Computed values

With LDA, we obtain for 2H-VS2 [P63/mmc] a computed energy band gap of 0.00 eV. Calculations on GeSi7 [R-3m, rhombohedral] ((0001) biaxial strain, ε∥ = +2.4%, ε⊥ = 0) with LDA yield a density of states within about 0.2 eV of the Fermi energy of 0.462 states/eV per atom, an energy relative to the unstrained structure of 13.42 meV atom⁻¹ and a mean in-plane stress σ∥ (positive = tensile) of 3.894 GPa. Calculations on Ba3Ag3AuIn2 [Cm, monoclinic] (-1% biaxial strain parallel to (100)) with PBEsol yield a density of states within about 0.2 eV of the Fermi energy of 0.672 states/eV per atom, an energy relative to the unstrained structure of 1.293 meV atom⁻¹ and a mean in-plane stress σ∥ (positive = tensile) of -0.655 GPa. With SevenNet-0 (machine-learned potential), we obtain for InRhCo2C [P4/mmm, tetragonal] (remark: without LO-TO splitting) a highest phonon wavenumber at q = 0 (without LO–TO splitting) of 382 cm-1. With r2SCAN, we obtain for Hf3PAs [Cmcm, orthorhombic] a ΘD (elastic) of 274.2 K. With r2SCAN, we obtain for TlAsP2Te6 [P21] (remark: doubtful: it includes the strain energy of another functional's geometry) an enthalpy of formation of 0.05 eV atom⁻¹. With PET-MAD-S 1.6 (machine-learned potential), we obtain for HfIrIn5 [P4/mmm, tetragonal] a volume per atom of 21.7 A^3/atom. With MEAM (force field), we obtain for Mn2Fe5Co [Imm2] a G_Hill of 48.00 GPa, a Young's modulus (Voigt–Reuss–Hill average) of 131.8 GPa, a ν (Hill average) of 0.372, a longitudinal wave velocity of the polycrystalline aggregate of 5.481 km/s, a transverse elastic wave velocity in the polycrystal of 2.472 km/s and a ΘD (elastic) of 364.1 K. With HSE06, we obtain for B2AsN [P-4m2, tetragonal] a computed energy band gap of 0.96 eV. With r2SCAN, we obtain for K4NaLiB2P4 [Cm, monoclinic] (under 3 GPa) a conduction-band effective mass of 0.92 m_0. With SevenNet-l3i5 (machine-learned potential), we obtain for Fe6N [P-31m, trigonal] a G_Hill of 61.04 GPa, a Young's modulus (Voigt–Reuss–Hill average) of 164.6 GPa, a C11 of 257.0 GPa, a C12 of 136.2 GPa, a C13 of 131.3 GPa and a C33 of 317.0 GPa. With SevenNet-0 (machine-learned potential), we obtain for RbSeO2F [P21/m] (remark: without LO-TO splitting) a highest phonon wavenumber at q = 0 (without LO–TO splitting) of 850 cm-1. With r2SCAN-L, we obtain for Pu2Au2In [P4/mbm, tetragonal] (remark: not the ground state) a density of states within about 0.2 eV of the Fermi energy of 1.622 states/eV per atom, a degree of spin polarisation around EF of 64.83 % and a highest spin moment of any atom of 5.209 μB. Calculations on MgHgZn2TeSe3 [P1] with HSE06 yield an E − E(Cm order, 67% unlike pairs) of -5.170 meV atom⁻¹. With PBEsol+DMFT, we obtain for TiGe [P2_13, cubic] a maximum long-time d-shell magnetic moment in the paramagnetic phase of 0.196 μB, a maximum equal-time d-shell moment of 1.642 μB and a quasi-particle mass in units of the bare band mass of 1.171. Calculations on Ba2AgSbO6 [I4/m] (+2.4% uniaxial strain along [001], other dimensions held) with revTPSS (remark: doubtful) yield a harmonic mean of the directional hole effective masses of 2.613 m_0.